With DFT-r2SCAN, we obtain for glide on (111) with slip vector 1/2[1-10] in ZnSe (space group F-43m) (on the shuffle plane) (remark: not checked against measurements) an unstable stacking fault energy γ_usf with in-plane relaxation also allowed of 758 mJ/m² and a fractional slip displacement at the energy maximum, with lateral as well as normal relaxation of 0.5.
Calculations on glide on (0001) with slip vector 1/3[1-100] in SiC (space group P6_3mc) (glide set of the 6H polytype, with 2×10²⁰ conduction electrons per cubic centimetre) with LDA on r2SCAN geometries (remark: not checked against measurements) yield a γus (normal relaxation only) of 3052 mJ/m² and a generalised stacking fault energy at complete slip, with relaxation restricted to the normal direction of -8.7 mJ/m².
Calculations on glide on (111) with slip vector 1/2[1-10] in AlSb (space group F-43m) (shuffle-set slip, εzz = +3% (z along the slip-plane normal), with the work term for the corresponding constant stress) with DFT-r2SCAN (remark: not checked against measurements) yield an unstable stacking fault energy γ_usf with in-plane relaxation also allowed of 956 mJ/m² and a fractional slip displacement at the energy maximum, with lateral as well as normal relaxation of 0.5.
Calculations on slip by 1/2[1-10] on (111) in NiSi2 (space group Fm-3m) (between atomic planes 1.56 Å apart, under 3% tensile strain along the plane's normal, counting the work against that constant stress) with LDA on r2SCAN geometries (remark: not checked against measurements; the true top may lie between two points) yield an unstable stacking fault energy γ_usf with in-plane relaxation also allowed of 527 mJ/m².
Calculations on glide on (111) with slip vector 1/6[11-2] in ZnTe (space group F-43m) (slip between the narrowly spaced planes (glide set), biaxial in-plane strain of −2%) with PBEsol on r2SCAN geometries (remark: not checked against measurements) yield a γus (normal relaxation only) of 715 mJ/m² and a generalised stacking fault energy at complete slip, with relaxation restricted to the normal direction of 18.3 mJ/m².